{"formula": "Ca2AuGa", "sg": "Amm2", "xc": "DFT (r2SCAN)", "incompressibility [GPa]": 42}
{"formula": "YBiOS2", "sg": "P4/nmm", "xc": "r2SCAN shifted to the HSE06 gap with spin–orbit coupling", "static refractive index n(0)": 4.10, "electronic part of the relative permittivity (εel)": 16.8, "refractive index n (λ = 589 nm)": 4.17, "static electronic birefringence": 1.854, "birefringence at 589 nm": 1.583, "direct absorption edge (α = 1 μm⁻¹) [eV]": 0.52}